DFT results

Q: What does optB88-vdW give for an ordered Ge0.5Si0.5O2(001) slab [P-421m] (film 11.1 angstroms in thickness)?
A: The ionization potential is 6.42 eV.

Q: What does r2SCAN+rVV10 give for a sheet of MoPtS3Se [Pm] (1 layer) (remark: doubtful)?
A: The ionization potential is 6.00 eV.

Q: What does LDA give for an ordered AlP0.2As0.8(100) slab [I-4] (film 17.8 angstroms in thickness)?
A: The ionization potential is 4.87 eV.

Q: What does r2SCAN+D3(BJ) give for a two-dimensional crystal of ordered GaSe0.25S0.75 [Cm] (thickness 1 layer) (remark: doubtful)?
A: The ionization potential is 6.37 eV.

Q: What does HSE06@PBE give for an ordered In0.5Al0.5N(100) slab [Pna21] (film 11.5 angstroms in thickness)?
A: The ionization potential is 6.09 eV.

Q: What does PBE give for a tetragonal lanthanum niobate(001) slab (film 8.6 angstroms in thickness)?
A: The ionization potential is 6.84 eV.

Q: What does LDA give for a fluorite strontium fluoride(110) slab [Fm-3m] (film 8.0 angstroms in thickness)?
A: The ionization potential is 6.89 eV.
Measurements on SrF2 (Fm-3m) find an ionisation energy of 10.96 eV (printed as work function, counted from valence band top).

Task: estimate the HSE06 result for a two-dimensional crystal of ordered W0.5Mo0.5Se2 (remark: doubtful: the step to a band edge, which was taken from another method's bands, may not hold here).
Answer: ionization potential 5.39 eV

Task: estimate the LAK result for an Al4GeO8(001) slab [C2/m] (film 7.6 angstroms in thickness).
Answer: ionization potential 6.90 eV

Task: estimate the PBEsol+D3 result for a two-dimensional crystal of PbHgSe2 [R3m] (thickness 1 layer) (remark: doubtful).
Answer: ionization potential 5.75 eV

Q: What does PBE+D3(BJ) give for an In2AlPAs2(010) slab [Cm] (film 6.2 angstroms in thickness)?
A: The ionization potential is 5.15 eV.

Q: What does r2SCAN give for a sheet of MnPtSe3S (remark: doubtful)?
A: The ionization potential is 5.91 eV.

Q: What does PBE+D3(BJ) give for a sheet of Sb4S3Se3 [Pmc21] (2 layers) (remark: doubtful)?
A: The ionization potential is 5.20 eV.

Task: estimate the LDA result for a sheet of GeS2 [P42/nmc] (4 layers).
Answer: ionization potential 5.42 eV

Q: What does PBEsol+D3 give for a rutile zinc fluoride(110) slab [P42/mnm] (film 10.2 angstroms in thickness)?
A: The ionization potential is 7.95 eV.

Q: What does PBEsol give for a ScInGa2O6(10-10) slab [P-3m1] (film 11.5 angstroms in thickness)?
A: The ionization potential is 6.43 eV.